With rVV10, we obtain for monoclinic C5H4F2OS2 (#15) (remark: without LO-TO splitting) a highest Γ-point phonon frequency of 3090 cm⁻¹.

Calculations on Cu2SiSeS2 (Cc) with PET-OMAD-S (machine-learned potential) yield an E_f of -0.41 eV per atom.